First-principles data

Calculations on Fe migration by the vacancy mechanism in Cu (Fm-3m) (on Cu's site, paired with a vacancy of Cu) with r²SCAN yield a Q_Bader(Fe), lowest-energy state of 0.47 e, a magnetic moment of the iron atom in the minimum-energy configuration of 2.93 Bohr magnetons, a defect relaxation volume in the ground state of -2.3 Å^3 and a minimum Fe-Cu distance in the ground state of 2.53 angstrom.